When the third transition state in the aqueous cleavage of the Si-H bond of SiH3-H by water (helped by NH3) (3 further explicit waters, etchant at 1 mol/L, associative path; at this point: H transfer) is calculated with B3LYP-D4/C-PCM, the Si-H distance (bond to the leaving group) is 3.377 Å and the magnitude of the imaginary frequency is 684 cm-1.
When the intermediate in the aqueous oxidation of the Si-H bond of Si(SiH3)2(OH)-H (a cluster model of silicon) by H2O2 with NH3 (3 further explicit waters, etchant at 1 mol/L, its parts already together, multistep oxidation; at this point: adduct) is calculated with B3LYP-D4/C-PCM, the Si-H distance (bond to the leaving group) is 1.489 Å.
We ran B3LYP-D4/C-PCM on the intermediate in the aqueous oxidation of the Si-H bond of Si(SiH3)3-H (a cluster model of silicon) by H2O2 (4 further explicit waters, etchant at 1 mol/L, multistep oxidation; at this point: adduct) and found that its Si-H distance (bond to the leaving group) is 1.496 Å, its Si-O distance (new bond) is 2.033 Å and its angle between the new bond and the bond to the leaving group is 85 degrees.
When the gas-phase ligand exchange RhHF5 + SiH4 → RhH2F4 + SiH3F is calculated with ωB97X-D3(BJ), the Si-H distance (reacting bond in the second reactant) is 1.48 Å, the Si-H Mayer bond order (reacting bond in the second reactant) is 0.96 and the Hirshfeld charge on the Si in the second reactant is 0.29 e.
When the second transition state in the aqueous cleavage of the Si-H bond of SiH2(GeH3)-H (a cluster model of SiGe) by OH⁻ with N(CH3)4⁺ (3 further explicit waters, etchant at 1 mol/L, its parts already together, associative path; at this point: Si-H breaks) is calculated with B3LYP-D4/C-PCM, the Si-H distance (bond to the leaving group) is 2.484 Å and the magnitude of the imaginary frequency is 128 cm-1.
We ran ωB97X-D3(BJ) on the gas-phase protonolysis TS for SiH2Cl2 + CH3SH → SiHCl2SCH3 + H2 (singlet path) and found that its Si-H distance (breaking bond) is 1.67 Å, its Si-H Mayer bond order (breaking bond) is 0.60, its H-S distance (breaking bond) is 1.51 Å, its H-S Mayer bond order (breaking bond) is 0.58, its Si-S distance (forming bond) is 2.29 Å and its Si-S Mayer bond order (forming bond) is 0.81.
When the second transition state in the aqueous cleavage of the Si-H bond of SiH(NH2)2-H (a cluster model of hydrogen-rich nitride or polysilazane) by HF (3 further explicit waters, etchant at 1 mol/L, associative path; at this point: Si-O forms and 2 H transfers) is calculated with B3LYP-D4/C-PCM, the Si-H distance (bond to the leaving group) is 1.478 Å, the magnitude of the imaginary frequency is 111 cm-1, the Si-O distance (forming bond) is 2.677 Å and the angle between the forming bond and the bond to the leaving group is 71 degrees.
We ran ωB97X-D3(BJ) on the gas-phase ligand-exchange reaction RuHCl3 + SiH4 → RuH2Cl2 + SiH3Cl and found that its Si-H distance (reacting bond in the second reactant) is 1.48 Å, its Si-H Mayer bond order (reacting bond in the second reactant) is 0.96 and its Hirshfeld charge on the Si in the second reactant is 0.29 e.